Computed values

[PBEsol] the Nb vacancy on Nb/Si-terminated C40 NbSi2(11-20), ideal cut, lowest-energy termination (remark: not checked against measurements; this ideal face wouldn't be stable in equilibrium): effective formation energy (against the bulk, stoichiometric crystal at 300 °C) = 0.38 eV
[binary-encounter-Bethe (BEB) theory on G0W0 levels//ωB97X-D3(BJ)] gaseous SeMe(NiPr2), name: (diisopropylamido)(methyl)selenium (remark: not checked against measurements): total electron-impact ionization cross section at 70 eV = 28.4 Å², total electron-impact ionization cross section at 100 eV = 27.2 Å², total electron-impact ionization cross section at 200 eV = 21.1 Å², total electron-impact ionization cross section at 500 eV = 12.2 Å², total electron-impact ionization cross section at 1000 eV = 7.33 Å²
[PBEsol + Kubo-Greenwood] CoAl in Pm-3m, randomly placed Al vacancies, 11.8 per 100 lattice sites, or 24% of the Al sites, begun with parallel moments, atoms at rest, averaged over directions (remark: not fully relaxed): residual resistivity of one spin channel alone (spin parallel to the starting moments) = 150 μΩ cm, residual resistivity of one spin channel alone (spin antiparallel to the starting moments) = 220 μΩ cm
[HSE06] monoclinic hafnium dioxide, defect pair of La replacing Hf and N replacing O, charge -1, spin 1/2, on the O site with 4 Hf at a mean 2.20 Å, about C1 symmetry, nucleus: O with 2 Hf at 1.97 to 2.05 Å and 1 La at 2.23 Å, 4.45 Å from the atom with the most spin (remark: this charge is never the stable one): principal ¹⁷O hyperfine value (smallest in size) = -5.26 MHz, principal ¹⁷O hyperfine value (middle in size) = -5.39 MHz, principal ¹⁷O hyperfine value (largest in size) = -14.2 MHz, core-polarization part of the isotropic ¹⁷O hyperfine coupling = 2.34 MHz
[r²SCAN] carbon in Fd-3m, No. 227, defect pair of Ge on a lattice site and Mg on a lattice site, net spin 1 μB at charge +1 and 0 μB at charge 0 (remark: it has rearranged away from the named sites; from an extrapolated curve; such barriers missed their lab check, and real ones can be far lower): classical capture barrier from the configuration-coordinate curves (hole capture at charge 0) = 0.16 eV, Marcus capture barrier (hole capture at charge 0) = 0.14 eV
[PBEsol on HSE06 geometries] ordered Hf0.5Zr0.5O2 in Pc, No. 7, defect pair of Ti replacing Hf and Y replacing Hf, polar orthorhombic phase, Hf and Zr in alternate (001) planes, charge 0, spin 1/2, about C1 symmetry, nucleus: Y with 7 O at 2.14 to 2.55 Å, part of the defect, 4.67 Å from the atom with the most spin (remark: hardly checked against measurements for such a metal; a lower, rearranged state exists; the isotropic part lacks core polarization): isotropic ⁸⁹Y hyperfine coupling a = -0.73 MHz, axial ⁸⁹Y hyperfine coupling b (A∥ = a + 2b) = -0.98 MHz
[PBEsol] α-cristobalite SiO2(101) surface with 4.9 single silanol groups per nm², band of the skeletal bend at CH bonded to two C and Hf (the lower in wavenumber of 2 such; 2 modes per cell) at the reacting site after the step O-Hf(C5H5)(NMe2)(OH)* + H2O → O-Hf(C5H5)(OH)2* + HNMe2 (earlier: HfCp(NMe2)3 binds at O-H and loses NMe2 as HNMe2, then H2O replaces the grafted group's NMe2 with OH, releasing HNMe2), 1.6 nm² cell (remark: such values missed their lab check in r2SCAN+rVV10; the product may have lower forms): harmonic wavenumber (intensity-weighted mean) = 613 cm-1
[r2SCAN on HSE06 geometries] wurtzite aluminum nitride, defect pair of Zr replacing Al and Zr replacing Al, charge +1, spin 1/2, about Cs symmetry, nucleus: Al with 4 N at 1.88 to 1.89 Å, 3.19 Å from the atom with the most spin, mean of 2 alike: quadrupole coupling eQVzz/h of ²⁷Al = 2.42 MHz, net spin on the atom (in its Voronoi cell) = 0.004 electrons
[RPBE on r2SCAN geometries] Mo in Im-3m, Cr on Mo's site at the top of the slip by 1/2[11-1] on (112) (remark: not checked against measurements; the guest's magnetic state differs between sites; this method finds another magnetic state): segregation energy (on the site nearest the fault plane, negative if bound) = -0.162 eV
[r2SCAN on HSE06 geometries] 4H-silicon carbide, Tc replacing Si, 4H polytype, charge +1, spin 1, on the quasi-cubic site of Si, about C3v symmetry, nucleus: Tc with 4 C at 1.97 to 1.99 Å, part of the defect and with the most spin: net spin on the atom (in its Voronoi cell) = 1.496 electrons
[r²SCAN] amorphous indium gallium oxide with an atomic In:Ga ratio of 1:1, In atom (bonded to 5 O; 2.80 Å from the defect) at interstitial H (charge +1; as a hydroxyl; nearest metals Ga at 2.4 Å, Ga at 2.4 Å, In at 2.8 Å, In at 2.9 Å and Ga at 3.0 Å) (remark: such values missed their lab check, which had only other elements; a learned potential made the glass; includes a lasting rearrangement of the glass): quadrupole coupling C_Q of ¹¹⁵In = 127 MHz, field-gradient asymmetry η = 0.81
[r2SCAN+rVV10] LiF(100), ligand transfer F* + Si(CH3)3(OCH3) → OCH3* + SiF(CH3)3, which hands OCH3 to a top Li atom (originally bonded to 5 F), 1.18 nm² cell: O-Li distance at the transition state (a bond that the reaction forms) = 1.88 Å, Si-F distance at the transition state (a bond that the reaction forms) = 1.70 Å, Si-O distance at the transition state (a bond that the reaction breaks) = 2.69 Å, F-Li distance at the transition state (a bond that the reaction breaks) = 2.16 Å, lower bound on the transition state's imaginary frequency = 62 cm-1
[r²SCAN] AlSb in F-43m, vacancy on Sb's site, charge +1 (remark: a lower structure may have been missed; this charge state may not be the stable one): distance from the vacant site to Al (the 2 nearest Al) = 2.15 Å, distance from the vacant site to Al (the 3rd to 4th nearest Al) = 3.14 Å
[HSE06] zincblende zinc(II) sulfide in F-43m, No. 216, Mg replacing Zn: only stable charge = 0.00 e
[rev-vdW-DF2//r2SCAN+rVV10] otherwise clean A-face GaAs(111) in the 2×2 reconstruction, reaction AsH2C(CH3)3(g) + CH3* → AsHC(CH3)3* + CH4(g) (exchange with a surface group; the molecule's H atom bonds to the surface group's C atom, and the rest of the molecule stays on the surface) at a surface Ga atom, a neighbouring As bears H, 1.66 nm² cell (remark: not checked against measurements): adsorption energy before reaction (negative if bound) = -0.73 eV, reaction energy (from the separated reactants to the separated products) = -1.01 eV, reaction energy (from the separated reactants to the adsorbed products, before desorption) = -1.16 eV, desorption energy of the gaseous product = 0.15 eV
[HISS] Si_2O≡Si• dangling bond with added OH, near the SiO2/Si(001) interface, 1.3 Å into the Si from interface 1 (remark: one site in one model; the site was built around H, so may be tight; a lower structure may be missing; its depth differs with its charge; not checked against measurements): binding energy (positive if bound) relative to a free OH radical (charge 0 before and after) = 5.26 eV, binding energy (positive if bound) relative to a free OH radical (Fermi level at the VBM of Si) = 4.86 eV, binding energy (positive if bound) relative to a free OH radical (Fermi level at mid-gap of Si) = 5.26 eV, binding energy (positive if bound) relative to a free OH radical (Fermi level at the CBM of Si) = 5.26 eV